Computed values

Crystal, Space group, System, Theory, Result
SnSi5C6, Pm, +0.75% biaxial strain in the (001) plane, PBEsol, length of lattice vector a 5.524 Å; b-axis lattice constant 3.185 Å; unit cell dimension c 7.736 Å; density ρ 4.040 g/cm3; nearest-neighbor distance averaged over all atoms 1.903 Å; shortest C–X distance (X in the first shell) 1.843 Å
Zn₂Al₂S₅, P-3m1, -, vdW-DF-C09, E_f -1.1 eV atom⁻¹
RbHgF₃, Pm-3m, under biaxial strain of +3% in the (001) plane, PBE, mean in-plane stress σ∥ (positive = tensile) 2.360 GPa
BiRuTi2O6, R3, -, SevenNet-0 (machine-learned potential), volume per atom 12 Å³ per atom
ordered ScIn₀.₅Ga₀.₅Se₃, R3, -, vdW-DF-cx, average electron effective mass 0.25 m_0
ordered Zr₀.₂₅Ti₀.₇₅O₂, P2/m, under biaxial strain of +1.5% in the (100) plane, rigid-ion Morse (force field), volume per atom 11 Å³ per atom
ScTaPd₂Sn₂, R3m, -, PBE, E_f -0.6 eV atom⁻¹
FeCoS₂, R-3m, -, PET-OMat-S (machine-learned potential), softest optical mode frequency at q = 0 (negative if unstable) 72.30 cm-1
HfZrTiN₃, P3m1, [11-20] axis strained uniaxially by +0.8%, AM05, theoretical band gap 0.0 eV
ScInN2, P4/mmm, +2% uniaxial strain along [001], PBE, softest optical mode frequency at q = 0 (negative if unstable) 128.4 cm-1
ordered Ge₀.₅Si₂.₅N₄, Pm, [010] axis strained uniaxially by +1%, PBEsol, volume per atom 11 Å³ per atom
In₂Ga₄P₅As, Cm, [100] axis strained uniaxially by -1.2%, PBEsol, volume per atom 22 Å³ per atom